| formula | system | method | remark | result |
|---|---|---|---|---|
| clean W(110) | reaction Ru(tmm)(CO)3 → C7H5O3Ru* + H* (by C-H scission; Ru(tmm)(CO)3 = tricarbonyl(trimethylenemethane)ruthenium) at a full inhibitor layer of pyridine (bound by pyridine → C5H4N* + ½ H2; 4.7 per nm²), 1.48 nm² periodic slab, gas held at 10 Pa | transition-state theory on optB88-vdW//r2SCAN+rVV10 | not checked against measurements; from a constrained structure, not a true saddle; the inhibitors move aside, over an unknown barrier; the top may be a constrained point on the way into the layer; with estimated vibrations | Arrhenius activation energy at 250 °C, relative to the adsorbed state 2.64 eV; log10 of the first-order rate constant for reaction of the adsorbed species, in s⁻¹, at 250 °C -15.0; log10 of the rate constant of the reverse reaction in s⁻¹ at 250 °C 3.8; log10 of the probability of reaction per gas-surface collision at 250 °C -28.0 |
| Ti(NH2)Cl2* → Ti(HCl)(NH)Cl* on N/Ti-terminated TiN(100) | - | harmonic transition-state theory on optB88-vdW//rev-vdW-DF2 | the same calculation in rev-vdW-DF2 missed its lab check on barriers | log10(k_f/s⁻¹) at 200 °C -12.1; log10(k_f/s⁻¹) at 300 °C -7.5; log10(k_f/s⁻¹) at 400 °C -4.3; common logarithm of the rate constant of the back reaction in s⁻¹ at 300 °C 12.2 |
| interstitial H in amorphous In-Ga-Zn oxide (In:Ga:Zn = 1:3:6) | charge -1, with H bonded to Ga at 1.60 Å, Zn at 1.91 Å, and 2.45 Å from the nearest O | DFT (r2SCAN) | a learned potential made the glass; this method's wavenumbers just missed their lab check | highest harmonic vibrational frequency of H 1722 cm-1; Bader atomic charge of H -0.44 e |
| gaseous GeF(OH)2 | name: fluorodihydroxogermanium | ωB97M-V without VV10//ωB97X-D3(BJ) | - | permanent electric dipole moment 1.93 D |
| a-InGaZnO4 (cooling rate 270 K/ps) | O atom (bonded to 2 In and 1 Ga; 3.96 Å from the defect) at interstitial H (charge -1; as H on metal; nearest metals In at 1.8 Å, Zn at 2.0 Å, Zn at 2.5 Å, Ga at 3.2 Å and Zn at 3.2 Å) | LAK on r2SCAN geometries | such values missed their lab check; a learned potential made the glass; usually not the lowest form at this charge; includes a lasting rearrangement of the glass | ¹⁷O QCC (C_Q) 5.23 MHz |
| bare Ru(0001) vs. methylated amorphous SiO2 standing in for SiOCH, σ(Si-CH3) = 2.8 nm⁻², σ(OH) = 1.4 nm⁻² | initial uptake of bis(cyclopentadienyl)ruthenium after the inhibitor bis(dimethylamino)dimethylsilane (100 Pa; a full layer wherever it stays), P_prec = 10 Pa | transition-state theory on optB88-vdW//r2SCAN+rVV10 (no better than guessing on published processes) | r2SCAN+rVV10 missed its lab check on sticking probabilities; first steps on ideal surfaces, not a film's selectivity; one patch of a glass that a learned potential made; the slab may have a lower form; this approach missed its lab check on selectivity; uptake on Ru(0001) may be too high | log10[uptake rate on Ru(0001) / uptake rate on SiOCH] at 150 °C 14.6; log10[uptake rate on Ru(0001) / uptake rate on SiOCH] at 250 °C 10.9; log10[uptake rate on Ru(0001) / uptake rate on SiOCH] at 350 °C 8.4 |
| clean Ir(111) | surface Ir atom (bonded to 9 Ir, and to C of the adsorbate; 0.1 Å above the adsorbate-free surface's top heavy atom) beside intact adsorbed hexafluoroacetylacetone (enol), adsorbate coverage of 0.98 per nm² | r2SCAN+rVV10 | - | smallest bonded Ir–Ir distance 2.69 Å; longest Ir-Ir bond distance 2.80 Å; bond length between surface Ir and adsorbate C 2.15 Å |
| an isolated pair of neutral Na and Pd atoms | lowest electronic state found, relative to the separate atoms | scalar-relativistic MP2 | not checked against measurements | V(r = 0.5 Å) 988.9 eV; V(r = 0.6 Å) 555.2 eV; V(r = 0.8 Å) 206.8 eV; V(r = 0.9 Å) 131.8 eV; V(r = 1 Å) 84.41 eV; V(r = 1.1 Å) 54.02 eV |